DFT results

At the r2SCAN meta-GGA level, LiGaMo₂O₈ (No. 2) shows an E_f of -2.15 eV per atom. At the r2SCAN meta-GGA level, Mg₂CuAgAs₂ (No. 6) shows an E_f of -0.32 eV per atom. According to r2SCAN meta-GGA, K₂Pt(IO₃)₆ (No. 148) has an E_f of -0.60 eV per atom. According to r2SCAN meta-GGA, La₂Zn₄Al₃Sn (No. 115) has an E_f of -0.47 eV per atom. According to r2SCAN meta-GGA, Sr₂Cu₄InGe₃ (No. 115) has an E_f of -0.35 eV per atom. According to r2SCAN meta-GGA, Cu₄SBr₃ (No. 31) has an E_f of -0.34 eV per atom. At the r2SCAN meta-GGA level, VMnCoIr (No. 47) shows an E_f of -0.34 eV per atom. According to r2SCAN meta-GGA, LiBaLuS₃ (No. 63) has an E_f of -2.23 eV per atom. At the r2SCAN meta-GGA level, ordered In₀.₅Ga₁.₅Sn (No. 65) shows an E_f of 0.18 eV per atom. According to r2SCAN meta-GGA, FeNi₃Ge (No. 15) has an E_f of -0.16 eV per atom. According to r2SCAN meta-GGA, CaEuAl3O7 (P21) has an E_f of -3.29 eV per atom. At the r²SCAN+rVV10 level, Na2CdSe2 (P3m1) shows an E_f of -1.04 eV per atom. According to r2SCAN meta-GGA, lanthanum tungsten nitride (No. 127) has an E_f of -1.16 eV per atom. At the r2SCAN meta-GGA level, YCuIn₅ (No. 123) shows an E_f of -0.30 eV per atom. At the r2SCAN meta-GGA level, Hf2NiCu3Ga2 (P3m1) shows an E_f of -0.40 eV per atom. At the r2SCAN meta-GGA level, IrB₃ (No. 194) shows an E_f of -0.02 eV per atom. According to r2SCAN meta-GGA, LaAu₂In₃ (No. 12) has an E_f of -0.59 eV per atom. According to r²SCAN+rVV10, Sr₃Rh₂Sb₄ (No. 12) has an E_f of -0.88 eV per atom. According to r2SCAN meta-GGA, Li2Sr2Nb4O13 (I4/mmm) has an E_f of -2.99 eV per atom. According to r2SCAN meta-GGA, Sc5InSi2 (I4/mcm) has an E_f of -0.68 eV per atom. At the r²SCAN+rVV10 level, C₂₀H₁₄N₂O₈ (No. 2) shows an E_f of -0.29 eV per atom. According to r2SCAN meta-GGA, LaCu₂PuO₂S₂ (No. 99) has an E_f of -2.15 eV per atom. According to r²SCAN+U, K₂CoCl₄F₂ (No. 12) has an E_f of -1.69 eV per atom. According to r²SCAN+rVV10, BaCdSiSe₄ (No. 40) has an E_f of -1.19 eV per atom.